formula, space group, case, functional, remark, energy relative to wurtzite [meV atom⁻¹]
GaN, "P63/mmc, #194", -, PBE+D3, -, 588.5
zinc-blende CdS, "F-43m, #216", -, SevenNet-0 (machine-learned potential), -, 1.33
cubic InN, -, -, AM05, -, 11.91
AlN, "P63/mmc, #194", starting from the NiAs-type structure, LDA (VWN), doubtful: it includes the strain energy of another functional's geometry, 264.8